Calculated properties

Sc5P4As (Immm) by DFT-r2SCAN => ρ 3.675 g/cc, average nearest-neighbour interatomic distance 2.660 Å, a-axis lattice constant 3.780 Å, unit cell dimension b 5.351 Å, c-axis length 18.93 Å, average nearest-neighbor distance around Sc (CN = 6) 2.675 Å
CaGe3S4 (Pm) by rVV10 (remark: doubtful) => average electron effective mass 0.61 m0
TbRu2B2 (I4/mmm), -1.5% uniaxial strain along [110] by DFT-r2SCAN => total magnetic moment per atom 1.2 μB per atom
InAl3N2As2 (P3m1) by DFT-PBEsol => K_0 98 GPa
YAlO2S (P4mm) by DFT-r2SCAN => heat of formation -3.1 eV/atom
Ca2BiSb2 (Immm), -2.4% isotropic strain within the (100) plane by rev-vdW-DF2 => DOS within ~0.2 eV of E_F 0.422 states/eV per atom, elastic strain energy 6.846 meV/atom, mean biaxial stress (tension positive) -1.479 GPa
NbMo2W (Ama2) by DFT-PBEsol => DOS within ~0.4 eV of E_F 0.737 states/eV per atom, shear modulus (VRH average) 83.03 GPa, Hill-averaged Young's modulus 225.1 GPa, max. Γ phonon freq. (computed cell) 291.8 cm^-1, mixing energy relative to Nb3W and Mo3W in the Pm-3n structure -27.40 meV/atom, polycrystalline Poisson's ratio ν (Hill average) 0.356
MgY2HfO6 (R-3) by DFT-PBEsol => n_avg (long-wavelength limit, mean over directions) 2.054, optical anisotropy Δn (n_e − n_o) -0.220
RuCuBi2O6 (R3) by DFT-PBEsol (remark: not the ground state; doubtful: the cell's symmetry or starting geometry may have kept it from a lower structure) => min. optical phonon freq. at Γ (imag. as negative) 83.14 cm^-1
WRu3Si2 (P4/mmm) by DFT-HSE06 => theoretical E_g 0.0 eV
BaSrBeAs2 (Cm) by DFT-HSE06 => average volume per atom 29 Å³ per atom
LiCa2AlO4 (I-42m) by RPA@r2SCAN => heat of formation -2.9 eV/atom